First-principles data

atomic O adsorbed on H-covered Co(0001) (1 ML H in fcc sites), adsorbate surface density 1.19 × 10¹⁸ m⁻²; vdW-DF2 (remark: at best metastable, as a reacted form is lower in r2SCAN+rVV10; a bond of the surface opens); shortest bond from adsorbate O to surface Co: 1.85 Å